{"compound": "amorphous SiO2 surface carrying 4.1 × 10¹⁴ OH/cm²", "system": "band of the symmetric Si-O stretch of OH bonded to Si (one mode per cell) at the reacting site before the step O-H* + (O)2Hf(C5H5)(NMe2)* → (O)3Hf(C5H5)* + HNMe2 (earlier: HfCp(NMe2)3 binds at O-H and loses NMe2 as HNMe2, then the grafted group loses NMe2 as HNMe2 to another O-H), cell area 1.5 nm²", "method": "DFT (PBEsol)", "remark": "such values missed their lab check in r2SCAN+rVV10; one small patch, and a learned potential made the glass", "ω_harm [cm^-1]": 878}